Formula & Symmetry & System & Method & Result \\
\hline
RuNi$_3$Cu$_4$ & Cmm2, orthorhombic & under +1.12% shear between [010] and [100] & HSE06 & net magnetization 0.51 μ_B/atom \\
CsCd4Bi3 & P4/mmm & - & LDA & calculated band gap 0.00 eV \\